First-principles data

C5H4Br2OS2 in C2/c, monoclinic by rVV10 -> theoretical energy band gap 2.25 eV
NiPt4Ag3 in P3m1 by MS-B86bl -> theoretical energy band gap 0.00 eV
BaSrSb2O6 in Cm, monoclinic, constrained to the BaSrBi2O6 lattice by hybrid DFT (HSE06) -> theoretical energy band gap 1.77 eV
potassium cobalt fluoride (KCoF3) in P4/mmm, tetragonal by DFT (r2SCAN) -> theoretical energy band gap 0.00 eV
Ga3AlN2As2 in Pm, monoclinic, biaxial ε_∥ = -1%, (001) plane by vdW-DF-cx -> theoretical energy band gap 0.00 eV
C6H2Br2N2O in P2_12_12_1, orthorhombic, 3 GPa by HSE12s -> theoretical energy band gap 2.46 eV
sulfur hexafluoride (SF6) in Im-3m, cubic, 6 GPa by vdW-DF -> theoretical energy band gap 4.98 eV
BaZn2Si in P6_3/mmc, hexagonal by DFT (r2SCAN) -> theoretical energy band gap 0.00 eV
Sr3Au2Sn3Pb in P-1, triclinic, P1 configuration, 0% heteroatomic pairs by optB88-vdW -> theoretical energy band gap 0.00 eV
Ag4SiGeS6 in P1, triclinic, -2% strain applied along the [100] axis by PBEsol+D3 -> theoretical energy band gap 0.97 eV
ordered Ge0.5Si0.5O2 in Cmmm, orthorhombic by GW (G0W0@r2SCAN) -> theoretical energy band gap 6.28 eV
CaC2 in I4/mmm, +1.5% biaxial strain in the (001) plane by optB88-vdW -> theoretical energy band gap 1.63 eV
Bi2S2Se in Immm, orthorhombic by DFT-PBEsol -> theoretical energy band gap 0.75 eV
MnFe2SiGe in Pm by HSEsol -> theoretical energy band gap 0.00 eV
Ta6W5Nb in Immm, -1% biaxial strain in the (001) plane by HISS -> theoretical energy band gap 0.00 eV
LaAgGa2Al in I-4m2 by hybrid DFT (HSE06) -> theoretical energy band gap 0.00 eV
BaSr2Hg4 in Immm, orthorhombic, biaxial ε_∥ = -4.5%, (001) plane by hybrid DFT (HSE06) -> theoretical energy band gap 0.00 eV
Cu3Ga3SiSe8 in P-4, tetragonal by MS2 -> theoretical energy band gap 1.10 eV
CB4Cl6O in R3m, rhombohedral by r2SCAN+D3(BJ) -> theoretical energy band gap 4.48 eV
SiZr2N in Immm, orthorhombic by DFT-PBEsol -> theoretical energy band gap 0.00 eV
BiPTe2S4 in P1, triclinic, 2 GPa by hybrid DFT (HSE06) (remark: doubtful: the cells may differ in a second way, such as a distortion that only some of them made, so their differences needn't come from the stated change) -> theoretical energy band gap 1.43 eV
LuNi2Ge2 in I4/mmm, tetragonal by DFT (r2SCAN) -> theoretical energy band gap 0.00 eV
CuAg2In2 in P-3m1, trigonal by WC -> theoretical energy band gap 0.00 eV
CdAl4Sb4Se in R3m, -1.2% uniaxial strain along [11-20] by hybrid DFT (HSE06) -> theoretical energy band gap 1.50 eV